Calculated properties

Q: What does GGA-PBE give for PbZn2PSb (space group P4mm) (at 2 GPa)?
A: The theoretical band gap is 0.0 eV.